Relaxed structures from a DFT study of an ordered monolayer of the amine C18H39N (R-NH2 → RNH2*, R = octadecyl) on bare MgO(100)

They can include metastable forms, forms that only their symmetry keeps from distorting, and reference structures, such as a clean host or a free molecule. Many lattices were held, and may come from another functional. Learned potentials proposed many of the starting structures, and made any amorphous part.

A slab (36 C, 78 H, 21 Mg, 2 N and 21 O atoms), relaxed in rev-vdW-DF2 with the first 14 atoms held:
158
Lattice="-8.8991 2.9664 0 -2.9664 -5.9328 0 0 0 48" pbc="T T F"
O -4.468 -4.457 1
Mg -8.917 -2.973 1.04
Mg -5.951 -2.973 1.04
Mg -2.985 -2.973 1.04
O -10.401 -1.491 1
O -7.435 -1.491 1
O -4.468 -1.491 1
O -1.502 -1.491 1
Mg -8.917 -0.007 1.04
Mg -5.951 -0.007 1.04
Mg -2.985 -0.007 1.04
Mg -0.018 -0.007 1.04
O -7.435 1.476 1
O -4.468 1.476 1
O -8.918 -2.974 3.138
O -2.985 -2.974 3.144
Mg -10.399 -1.491 3.134
Mg -1.503 -1.488 3.134
O -8.918 -0.003 3.139
O -5.952 -0.007 3.141
O -2.982 -0.011 3.148
O -0.021 -0.008 3.142
Mg -7.433 1.474 3.134
Mg -4.48 -4.448 3.155
O -5.949 -2.974 3.16
Mg -7.423 -1.5 3.152
Mg -4.48 -1.5 3.156
Mg -4.455 1.484 3.152
Mg -8.918 -2.971 5.221
Mg -2.978 -2.973 5.221
Mg -8.918 -0.006 5.233
Mg -5.948 -0.002 5.222
Mg -2.99 -0.01 5.244
Mg -0.011 -0.016 5.23
O -4.453 -4.477 5.318
O -10.398 -1.492 5.262
O -7.454 -1.465 5.295
O -4.456 -1.484 5.301
O -1.498 -1.496 5.306
O -7.434 1.481 5.292
O -4.484 1.464 5.277
Mg -5.956 -2.985 5.432
H -3.743 -4.077 7.373
H -6.58 -1.768 7.546
N -6.202 -2.714 7.673
H -10.56 -2.328 7.666
H -8.02 -3.772 7.788
H -2.57 -2.996 7.841
H -3.167 0.551 8.032
N -3.134 -3.793 8.159
H -5.319 -2.637 8.195
C -7.162 -3.534 8.444
H -0.824 -0.496 8.447
C -11.147 -1.944 8.53
H -7.651 1.174 8.786
C -3.529 1.116 8.913
H -5.265 -0.167 9.157
C -0.074 -0.112 9.168
H -7.56 -2.989 9.324
H -10.409 -1.567 9.26
H -5.59 -4.548 9.489
H -3.148 -1.511 9.565
C -8.095 1.7 9.655
C -4.425 0.221 9.767
H -3.615 -5.636 10.019
H -9.729 0.314 9.952
H -7.579 -0.996 10.213
H -7.242 2.104 10.236
C -3.638 -0.939 10.374
C -8.871 0.712 10.527
H -5.265 -2.351 10.602
H -4.89 0.818 10.575
H -3.087 -3.546 10.987
H -2.818 -0.527 10.994
C -8.028 -0.444 11.062
C -4.461 -1.906 11.22
H -9.656 -1.842 11.363
H -9.32 1.259 11.38
H -7.172 -0.039 11.637
H -7.46 -3.084 11.683
C -3.603 -3.022 11.813
C -8.815 -1.415 11.944
H -5.176 -4.492 12.018
H -4.975 -1.354 12.032
H -2.961 -5.644 12.428
H -2.804 -2.575 12.438
C -7.966 -2.552 12.512
C -4.388 -4.032 12.646
H -6.61 1.95 12.719
H -9.287 -0.857 12.776
H -7.151 -2.129 13.132
H -4.441 0.71 13.069
C -3.507 -5.129 13.242
C -8.764 -3.557 13.341
H -2.099 -0.685 13.426
H -4.925 -3.508 13.461
H -8.787 1.133 13.848
H -2.725 -4.668 13.877
C -4.942 1.241 13.903
H -6.55 -0.189 14.131
C -1.319 -0.223 14.063
H -9.272 -3.031 14.173
H -7.09 -4.266 14.517
H -4.378 -1.431 14.467
C -5.731 0.237 14.743
C -9.336 1.648 14.66
H -2.006 -2.796 14.841
H -1.866 0.293 14.875
H -8.728 -1.021 15.249
C -4.872 -0.896 15.303
H -8.557 2.109 15.299
H -6.487 -2.316 15.544
C -1.22 -2.344 15.477
H -6.23 0.767 15.578
H -4.312 -3.563 15.873
H -4.05 -0.469 15.91
C -5.661 -1.893 16.15
C -9.247 -0.485 16.068
H -10.851 -1.916 16.298
H -1.761 -1.827 16.293
H -8.706 -3.173 16.673
C -4.807 -3.031 16.709
H -8.445 -0.034 16.684
H -6.424 -4.451 16.939
C -10.038 -1.482 16.913
H -6.152 -1.357 16.986
H -3.986 -2.608 17.319
H -1.298 0.225 17.274
C -9.191 -2.612 17.496
C -5.602 -4.029 17.55
H -10.544 -0.943 17.736
H -7.876 1.954 17.762
C -4.748 -5.166 18.11
H -8.364 -2.186 18.096
H -5.725 0.654 18.113
C -10.003 -3.574 18.362
H -6.095 -3.496 18.385
H -3.391 -0.658 18.374
H -3.919 -4.742 18.708
H -1.193 -1.866 18.693
C -6.226 1.198 18.937
C -2.566 -0.224 18.971
H -7.888 -0.171 19.103
H -10.473 -3.009 19.19
H -5.752 -1.504 19.514
C -1.695 -1.348 19.531
H -5.412 1.595 19.574
C -7.075 0.216 19.747
H -3.288 -2.819 19.782
H -3.051 0.318 19.805
H -0.884 -0.908 20.139
C -6.273 -0.953 20.315
C -2.472 -2.363 20.368
H -7.577 0.758 20.57
H -1.82 -3.177 20.726
H -6.92 -1.669 20.848
H -5.503 -0.602 21.022
H -2.93 -1.885 21.25

A slab (36 C, 78 H, 21 Mg, 2 N and 21 O atoms), relaxed in rev-vdW-DF2 with the first 14 atoms held:
158
Lattice="-8.8991 2.9664 0 -2.9664 -5.9328 0 0 0 48" pbc="T T F"
O -4.468 -4.457 1
Mg -8.917 -2.973 1.04
Mg -5.951 -2.973 1.04
Mg -2.985 -2.973 1.04
O -10.401 -1.491 1
O -7.435 -1.491 1
O -4.468 -1.491 1
O -1.502 -1.491 1
Mg -8.917 -0.007 1.04
Mg -5.951 -0.007 1.04
Mg -2.985 -0.007 1.04
Mg -0.018 -0.007 1.04
O -7.435 1.476 1
O -4.468 1.476 1
Mg -4.48 -4.463 3.142
O -5.951 -2.973 3.146
O -2.99 -2.973 3.13
Mg -10.391 -1.498 3.14
Mg -7.443 -1.499 3.146
Mg -4.463 -1.482 3.147
Mg -1.509 -1.486 3.14
O -8.914 -0.004 3.133
O -5.95 -0.007 3.147
O -0.018 -0.01 3.137
Mg -7.423 1.483 3.147
O -8.916 -2.976 3.159
O -2.986 -0.008 3.162
Mg -4.469 1.478 3.166
Mg -5.958 -2.975 5.23
Mg -2.981 -2.98 5.194
Mg -8.922 -0.007 5.212
Mg -5.951 -0.007 5.221
Mg -0.023 -0.009 5.205
O -4.45 -4.447 5.295
O -10.418 -1.477 5.258
O -7.424 -1.469 5.288
O -4.483 -1.517 5.312
O -1.487 -1.51 5.277
O -7.452 1.466 5.318
O -4.469 1.474 5.315
Mg -8.909 -2.946 5.386
Mg -2.964 0 5.379
H -3.637 -1.243 7.394
H -6.858 2.075 7.503
N -3.024 -0.443 7.607
N -9.247 -3.02 7.658
H -10.85 -1.7 7.658
H -8.549 -0.538 7.706
H -5.256 -3.948 7.855
H -2.135 -0.804 7.965
H -4.6 0.809 8.022
H -8.442 -3.299 8.226
C -10.026 -1.971 8.339
C -3.676 0.489 8.532
C -9.166 -0.736 8.605
H -9.826 0.141 8.745
C -5.752 -4.232 8.804
H -6.377 -3.371 9.11
H -6.772 0.561 9.141
H -3.275 -2.959 9.262
H -10.467 -2.326 9.294
H -3.969 0.016 9.494
H -4.027 -5.296 9.612
H -7.569 -1.728 9.702
C -8.244 -0.858 9.82
C -4.7 -4.461 9.892
C -7.398 0.394 10.038
H -8.067 1.276 10.111
C -3.87 -3.206 10.162
H -4.559 -2.348 10.308
H -8.083 -4.08 10.579
H -1.534 -1.802 10.746
H -8.849 -1.062 10.724
H -5.207 -4.774 10.826
H -2.257 -4.165 11.249
H -5.799 -0.512 11.181
C -6.499 0.342 11.272
C -2.952 -3.312 11.378
C -5.704 1.629 11.489
H -9.374 -3.456 11.608
C -2.152 -2.035 11.635
H -2.853 -1.183 11.743
H -6.33 -2.869 11.98
H -7.112 0.133 12.17
H -8.739 2.353 12.195
H -3.557 -3.551 12.274
H -4.068 0.721 12.575
C -4.764 1.575 12.692
H -9.459 0.001 12.77
C -6.926 -3.075 12.891
C -1.252 -2.107 12.868
H -7.621 -2.219 12.995
C -0.445 -0.83 13.097
H -1.139 0.028 13.203
H -4.593 -1.631 13.407
H -9.98 -2.376 13.636
H -5.349 1.362 13.608
H -1.869 -2.32 13.763
H -5.3 -3.979 13.999
C -5.997 -3.124 14.104
H -7.739 1.21 14.216
C -5.196 -1.84 14.313
C -8.43 2.07 14.319
H -5.893 -0.985 14.412
C -10.585 -2.587 14.539
H -2.376 -4.693 14.643
H -2.879 -0.387 14.85
H -6.593 -3.336 15.013
H -8.244 -1.173 15.08
H -9.036 1.86 15.222
H -3.578 -2.743 15.433
C -4.279 -1.89 15.535
H -8.981 -3.515 15.658
C -9.669 -2.653 15.76
C -3.481 -0.605 15.753
H -4.181 0.247 15.861
C -8.855 -1.38 15.98
H -9.543 -0.517 16.08
H -4.121 -5.095 16.308
H -4.881 -2.106 16.438
H -6.506 0.026 16.552
H -10.277 -2.862 16.662
H -1.866 -1.52 16.864
C -2.563 -0.666 16.974
H -7.26 -2.313 17.105
C -4.726 -5.32 17.208
C -7.948 -1.45 17.208
H -5.42 -4.464 17.323
C -7.133 -0.18 17.442
H -7.818 0.686 17.533
H -2.39 -3.899 17.783
H -3.167 -0.889 17.875
H -4.793 1.213 18.039
H -8.562 -1.663 18.104
H -9.05 2.643 18.311
C -3.81 -5.4 18.429
H -5.567 -1.129 18.595
C -3.002 -4.128 18.677
C -6.246 -0.257 18.684
H -3.692 -3.27 18.797
C -5.419 1.004 18.928
H -6.098 1.873 19.029
H -9.569 0.279 19.276
H -1.45 0.305 19.327
H -6.027 -3.531 19.54
H -6.877 -0.456 19.571
H -10.302 -2.107 19.782
C -10.993 -1.251 19.904
C -10.194 0.028 20.149
H -3.852 0.042 20.061
C -4.527 0.912 20.166
H -1.967 -2.082 20.327
C -6.671 -3.756 20.406
H -7.325 -2.882 20.563
H -2.708 -4.45 20.793
H -9.53 -0.064 21.023
H -5.155 0.702 21.051
H -6.021 -3.852 21.291
